* Cs4CdZnGe2 [C2/m], -1.5% biaxial strain in the (001) plane: r2SCAN reciprocal of the direction-averaged inverse hole effective mass 0.591 mₑ, elastic strain energy 1.585 meV/atom, mean in-plane stress (negative in compression) -0.399 GPa